Simulation summary

formula & symmetry & system & method & remark & total spin moment per cell [Bohr magnetons] & largest on-site spin moment [Bohr magnetons] \\
\hline
ordered In$_{0.4}$Al$_{0.6}$P$_{0.2}$As$_{0.8}$ & R3m, #160 & $\mathrm{V_{As}}^{0}$ (next to 4 In), supercell size: 40 atoms & r²SCAN+D3(BJ) & doubtful: the moment doesn't fit the electron count, so bands are partly filled on this k-mesh & 0.688 & 0.058 \\
BS2 (boron disulfide) & P2_1/c & zinc on the boron site (site 2 of 2), 1 in 8 & r²SCAN+D3(BJ)-ATM & - & 1 & 0.259 \\
perovskite potassium vanadium trifluoride & Pm$\bar{3}$m, #221 & $\mathrm{Vac_{F}}^{0}$, supercell size: 40 atoms & r²SCAN+rVV10 & not the ground state & 25 & 2.462 \\
LaMnOTe$_2$ & C2/m, #12 & $\mathrm{Sb_{Te}}$ (3-fold site), 1-in-12 replacement & HSE06 & not the ground state & 24.01 & 4.254 \\
Cs$_2$BaCd$_2$Se$_4$ & C2/m, #12 & $\mathrm{Cl_{Se}}$ (3-fold site), 1-in-12 replacement & r2SCAN & - & 1 & 0.161 \\
RbAgO$_2$ & Cmcm, #63 & $\mathrm{N_{O}}$, 1-in-16 replacement & r²SCAN+D4 & - & 1 & 0.768 \\
SrVO$_3$ & P2$_1$/m, #11 & $\mathrm{Bi_{V}}$, 1-in-6 replacement & r2SCAN & - & 4 & 0.763 \\
La2Hf3O9 & I23 & Sc substituting for Hf, 1 in 6 & PBEsol & - & 0.999 & 0.178 \\